Simulation summary

Rh$_{2}$Si (No. 62), isostructural with Co$_{2}$Si, axes chosen so that b < a < c, pulled parallel to [010], only the axial stress nonzero
functional: r2SCAN
true tensile stress σ at ε = 1%: 2.21 GPa
true tensile stress σ at ε = 2.5%: 5.40 GPa
true tensile stress σ at ε = 5%: 10.2 GPa
true tensile stress σ at ε = 7.5%: 13.8 GPa
true tensile stress σ at ε = 10%: 16.4 GPa

PtSi (Pnma), MnP-type structure, axes b < a < c, in tension along [100], other stresses relaxed
functional: PBEsol
remark: in r2SCAN the structure is unstable, or nearly so, even before it's strained
true tensile stress σ at ε = 1%: 1.90 GPa
true tensile stress σ at ε = 2.5%: 4.44 GPa
true tensile stress σ at ε = 5%: 7.33 GPa
true tensile stress σ at ε = 7.5%: 9.17 GPa
true tensile stress σ at ε = 10%: 10.5 GPa
true tensile stress σ at ε = 12.5%: 11.6 GPa

Ru (No. 194), ordered alloy with Rh substituting for 1 of 16 Ru atoms, charge-neutral Ru$_{15}$Rh cell with P$\bar{6}$m2 symmetry, under [0001] uniaxial tensile stress, remaining stresses zero
functional: r2SCAN
true tensile stress σ at ε = 10.9%: 40.7 GPa
true tensile stress σ at ε = 12.5%: 40.4 GPa
true tensile stress σ at ε = 15%: 39.4 GPa